We ran HISS on hexagonal Zr<sub>3</sub>PtNiAgAl<sub>3</sub> (space group P-62m) (remark: doubtful: it includes the strain energy of another functional's geometry) and found that its E − E(P-6 ordering) is -7.100 meV atom⁻¹.
When hexagonal Y<sub>3</sub>IrCuNiAl<sub>3</sub> (space group P-62c) is calculated with LDA (remark: doubtful: it includes the strain energy of another functional's geometry), the E − E(P-6 ordering) is 3.899 meV atom⁻¹.